First-principles data

Q: What does r2SCAN give for LaMg2Ga4 (space group #71)?
A: The absorption of a small sphere in water (400 to 700 nm) is 13 μm²/μm³ and the absorption of a small sphere in water (700 to 1350 nm) is 5.7 μm²/μm³.

Q: What does r2SCAN give for Ca3Rh2Si4 (space group #12)?
A: The absorption of a small sphere in water (400 to 700 nm) is 17 μm²/μm³ and the absorption of a small sphere in water (700 to 1350 nm) is 7.4 μm²/μm³.

Q: What does r2SCAN give for Zr8C2N (space group #12)?
A: The absorption of a small sphere in water (400 to 700 nm) is 16 μm²/μm³ and the absorption of a small sphere in water (700 to 1350 nm) is 6.2 μm²/μm³.

Task: estimate the r²SCAN+rVV10 result for AgSn4Te5 (space group #139).
Answer: absorption of a small sphere in water (400 to 700 nm) 9.7 μm²/μm³ and absorption of a small sphere in water (700 to 1350 nm) 2.1 μm²/μm³

Task: estimate the r2SCAN result for YPtCu (space group #187).
Answer: absorption of a small sphere in water (400 to 700 nm) 15 μm²/μm³ and absorption of a small sphere in water (700 to 1350 nm) 6.9 μm²/μm³

Task: estimate the r2SCAN result for Mg2Au4ZnGe (space group #166).
Answer: absorption of a small sphere in water (400 to 700 nm) 8.8 μm²/μm³ and absorption of a small sphere in water (700 to 1350 nm) 3.0 μm²/μm³

Q: What does r2SCAN give for TaMnFeIr (space group #216)?
A: The absorption of a small sphere in water (400 to 700 nm) is 9.9 μm²/μm³ and the absorption of a small sphere in water (700 to 1350 nm) is 3.7 μm²/μm³.

Q: What does r2SCAN give for MgPtZn2 (space group #59)?
A: The absorption of a small sphere in water (400 to 700 nm) is 23 μm²/μm³ and the absorption of a small sphere in water (700 to 1350 nm) is 3.3 μm²/μm³.